We ran r2SCAN on TiTaAl$_4$ (I$\bar{4}$m2, no. 119) and found that its D(E) averaged from about 0.4 eV below to about 0.4 eV above E$_F$ is 0.457 states/eV per atom.
We ran r2SCAN+rVV10 on a neutral O interstitial in Sr2MgAu4Ge3 (P-4m2) (30-atom cell) and found that its D(E) averaged from about 0.4 eV below to about 0.4 eV above E$_F$ is 0.351 states/eV per atom.
When Y$_2$Pd$_6$B (Fm$\bar{3}$m, no. 225) is calculated with optB86b-vdW, the D(E) averaged from about 0.4 eV below to about 0.4 eV above E$_F$ is 0.413 states/eV per atom.
We ran r2SCAN on Fe$_4$Cu$_3$CdO$_{12}$ (Im$\bar{3}$, no. 204) and found that its D(E) averaged from about 0.4 eV below to about 0.4 eV above E$_F$ is 0.235 states/eV per atom, its spin polarization near E$_F$ is 12.98 % and its max. atomic spin moment m$_s$ is 3.249 μB.
When FeCuSb$_2$Te$_2$ (Pmc2$_1$, no. 26) is calculated with SOGGA (remark: not the ground state), the D(E) averaged from about 0.4 eV below to about 0.4 eV above E$_F$ is 0.641 states/eV per atom, the spin polarization near E$_F$ is -57.35 % and the max. atomic spin moment m$_s$ is 2.351 μB.
We ran LDA on V$_{S}^{0}$ (site 4 of 5) in Hf$_2$TaS$_5$Te (P3m1, no. 156) (periodic cell with 36 atoms) and found that its D(E) averaged from about 0.4 eV below to about 0.4 eV above E$_F$ is 0.473 states/eV per atom.
We ran PBEsol on Ni$_3$In$_2$Se$_2$ shandite and found that its D(E) averaged from about 0.4 eV below to about 0.4 eV above E$_F$ is 0.501 states/eV per atom.
We ran PBEsol on Ti$_{Mn}$ (site 2 of 3) in VMn$_3$Se$_6$ (R3, no. 146) (on 1 of 9 sublattice sites) (remark: not the ground state; doubtful) and found that its D(E) averaged from about 0.4 eV below to about 0.4 eV above E$_F$ is 0.794 states/eV per atom, its spin polarization near E$_F$ is -4.34 %, its net spin magnetic moment per cell is 24.07 μB and its max. atomic spin moment m$_s$ is 3.063 μB.
When Bi substituting for Po (next to 2 La and 4 Y) in LaY3Po4 (Pm-3m) (1 in 16) is calculated with r2SCAN+SOC, the D(E) averaged from about 0.4 eV below to about 0.4 eV above E$_F$ is 0.700 states/eV per atom.
We ran r2SCAN+SOC on a neutral C vacancy (next to 6 Ti) in Hf2Ti3Al2C3 (R-3m) (40-atom cell) and found that its D(E) averaged from about 0.4 eV below to about 0.4 eV above E$_F$ is 0.374 states/eV per atom.
We ran LDA on B$_{i}^{0}$ in YAlSi (P31m, no. 157) (periodic cell with 27 atoms) and found that its D(E) averaged from about 0.4 eV below to about 0.4 eV above E$_F$ is 0.399 states/eV per atom.
We ran HSE12s on SrAg$_3$Ga$_9$ (P$\bar{1}$, no. 2) and found that its D(E) averaged from about 0.4 eV below to about 0.4 eV above E$_F$ is 0.295 states/eV per atom.
When As$_{Co}$ in MnCo$_2$Ge (Fm$\bar{3}$m, no. 225) (on 1 of 16 sublattice sites) is calculated with r2SCAN, the D(E) averaged from about 0.4 eV below to about 0.4 eV above E$_F$ is 0.372 states/eV per atom, the spin polarization near E$_F$ is 35.16 %, the net spin magnetic moment per cell is 42.14 μB and the max. atomic spin moment m$_s$ is 3.362 μB.
When Mg$_{Ag}$ (13-fold site) in Ag$_4$CuIn (P4/mmm, no. 123) (on 1 of 16 sublattice sites) is calculated with HSE03 (remark: doubtful), the D(E) averaged from about 0.4 eV below to about 0.4 eV above E$_F$ is 0.279 states/eV per atom.
We ran PBEsol on a neutral V vacancy in Mg3VRh4 (P4/mmm) (32-atom cell) and found that its D(E) averaged from about 0.4 eV below to about 0.4 eV above E$_F$ is 0.621 states/eV per atom, its net spin magnetic moment per cell is 0.000 μB and its max. atomic spin moment m$_s$ is 0.000 μB.
We ran HSE06 on P$_{C}$ (site 3 of 3) in Hf$_4$NbC$_5$ (R$\bar{3}$m, no. 166) (on 1 of 20 sublattice sites) and found that its D(E) averaged from about 0.4 eV below to about 0.4 eV above E$_F$ is 0.168 states/eV per atom.